Simulation summary

Calculations on BaGeAs2O8 [No. 12] with PBEsol yield a θD from the mean sound velocity of 405.5 K.

Calculations on ZrIrSi (zirconium iridium silicide) [No. 62] (at the lattice parameters of NbIrSi) with r2SCAN yield a θD from the mean sound velocity of 482.8 K.

Calculations on RbK2Cu3P2 (rubidium potassium copper phosphide) [No. 166] with PBEsol yield a θD from the mean sound velocity of 235.8 K.

Calculations on Cs3RhF6 (cesium rhodium fluoride) [No. 148] with PET-MAD-S 1.6 (machine-learned potential) yield a θD from the mean sound velocity of 167.0 K.